Simulation summary

Task: estimate the HSE12 result for RhPt in Pm-3m, cubic (remark: without LO-TO splitting).
Answer: top zone-centre optical mode 177 cm⁻¹

Task: estimate the PBE0 result for FrAgCu2Se2 in C2/m, monoclinic.
Answer: calculated electronic band gap 3.36 eV

Q: What does HSE06 hybrid DFT give for L12 NbRh3 ((110) biaxial strain, ε = +1.5%)?
A: The average DOS within approximately ±0.2 eV of the Fermi level is 0.371 states/eV per atom, the Fermi-surface average of v_F is 6.748 10⁵ m/s, the elastic strain energy is 11.76 meV/atom and the mean in-plane normal stress in the tension-positive convention is 8.532 GPa.

Task: estimate the HSE06 hybrid DFT result for ZrRh2Au in P4/mmm.
Answer: θ_D from elastic constants 363.7 K